the reaction Rh(C2H4)2(Cp)* → Rh(C2H4)2* + (Cp)* on Rh(111) precovered with 1.3 (Cp) per nm² (slab area 1.57 × 10⁻¹⁴ cm² per cell) was studied in r2SCAN+rVV10//rev-vdW-DF2 (remark: the same calculation in rev-vdW-DF2 missed its lab check on clean surfaces' barriers; the path may rise further; only an estimate, as no saddle converged; the slab's lower magnetic state isn't used), where its E_TS − E_IS, with the adsorbed reactant as initial state equals 0.57 eV.